near-interfacial V_O defect with one F atom added, a-HfO2 on a-SiO2 (2.0 Å into the a-HfO2 from interface 1) was studied in HISS (remark: one site in one model; a nearby site is lower; a lower state of another sort isn't counted; not checked against measurements), where its Eb(F) at constant q = +1 (vs. free F atom, Eb > 0 means bound) equals 7.28 eV.

an O vacancy plus F close to the interface between SiO2 and a polar face of Al0.25Ga0.75N (1.0 Å into amorphous SiO2 from interface 1 (metal-polar Al0.25Ga0.75N(0001)/SiO2)) was studied in r²SCAN (remark: one site in one model; includes a wider rearrangement of the stack; not checked against measurements), where its binding energy of F in the p-type limit (EF at the Al0.25Ga0.75N VBM, free-atom reference, positive if bound) equals 5.36 eV and its energy released on binding a free F atom with the Fermi level in the middle of the Al0.25Ga0.75N band gap equals 6.81 eV.

Within HSE06+D3(BJ), V_N+F near the h-BN/1L-MoS2 interface (1.8 Å into the h-BN from interface 1) (remark: one site in one model; includes a wider rearrangement of the stack; not checked against measurements) is found to have an Eb(F) at constant q = +1 (vs. free F atom, Eb > 0 means bound) of 3.88 eV, an Eb relative to an isolated F atom (positive if bound), EF at the valence-band maximum of monolayer MoS2 of 5.63 eV and a binding energy (positive if bound) relative to a free F atom, Fermi level at mid-gap of monolayer MoS2 of 4.57 eV.

Within r²SCAN, an O vacancy plus F close to the interface between Al2O3 and the (0001) face of GaN (4.8 Å deep in a-Al2O3 on Ga-face GaN (0001), interface 1) (remark: one site in one model; not checked against measurements) is found to have an Eb(F) at constant q = +1 (vs. free F atom, Eb > 0 means bound) of 7.46 eV and an Eb vs. free F atom (EF = Ec of GaN, > 0 if bound) of 6.22 eV.

Within r²SCAN, a Ga dangling bond (backed by two As and one O) with added F near the interface of Al2O3 on Ga-terminated GaAs(001) (0.7 Å into the GaAs from interface 1, the upper cation-terminated (001) face of GaAs against Al2O3) (remark: one site in one model; the site was built around H, so may be tight; a lower structure may be missing; the passivant also bonds to other atoms; not checked against measurements) is found to have an Eb(F) at constant q = 0 (vs. free F atom, Eb > 0 means bound) of 5.97 eV, a binding energy of F in the p-type limit (EF at the GaAs VBM, free-atom reference, positive if bound) of 5.19 eV, an energy released on binding a free F atom with the Fermi level in the middle of the GaAs band gap of 5.62 eV and an Eb vs. free F atom (EF = Ec of GaAs, > 0 if bound) of 5.97 eV.

a C dangling bond with three Si neighbors and an added F atom near the polar 4H-SiC/SiO2 interface in model 2 (in the 4H-SiC, 0.9 Å away from interface 2 with SiO2, C face (000-1)) was studied in r²SCAN (remark: one site in one model; the site was built around H, so may be tight; a lower structure may be missing; not checked against measurements), where its Eb(F) at constant q = 0 (vs. free F atom, Eb > 0 means bound) equals 3.60 eV, its binding energy of F relative to the gas-phase atom (Fermi energy at the valence-band maximum of 4H-SiC, positive if favourable) equals 3.60 eV, its BE w.r.t. free F atom (positive = bound, midgap EF in 4H-SiC) equals 3.60 eV and its binding energy with respect to free atomic fluorine for a Fermi level at the 4H-SiC conduction-band edge (positive means favourable) equals 2.32 eV.